First-principles data

Crystal	Case	Theory	B height above the topmost atoms of the clean surface [Å]	Minimum B–Ru interatomic distance [Å]	QTAIM charge of B [e]
B* on Ru(101̄0)	B at 1.4 at./nm², strongest binding site	rev-vdW-DF2	0.76	2.06	-0.05